crystal, space group, method, "E_inv (r2SCAN, negative for inverted bands) [eV]"
tetragonal Ge1 Hf2 Ir2 Te1, P-4m2, r²SCAN with spin-orbit coupling, 0.17
trigonal Bi2 Se1 Te2, P-3m1, r²SCAN with spin-orbit coupling, -0.21
rhombohedral thallium antimony telluride, R-3m, r²SCAN with spin-orbit coupling, -0.05
Li2CaPb, Fm-3m, r²SCAN with spin-orbit coupling, -0.43
tetragonal Ag2 Hg1 Si1 Te4, P-42m, r²SCAN with spin-orbit coupling, 0.19
PbSnTe2, R-3m, r²SCAN with spin-orbit coupling, 0.02
ScTeCl, Pmmn, r²SCAN with spin-orbit coupling, 1.11
MgHfNi2Bi2, P-4m2, r²SCAN with spin-orbit coupling, 0.37
orthorhombic Bi1 Na2 Rb1, Pmmn, r²SCAN with spin-orbit coupling, -0.03
rhombohedral As2 Ca1 Ga2, R-3m, r²SCAN with spin-orbit coupling, 0.10
CdI2-type tin diselenide, -, r²SCAN with spin-orbit coupling, 1.50
tetragonal ordered CdTe0.5Se0.5, P-4m2, r²SCAN with spin-orbit coupling, 0.83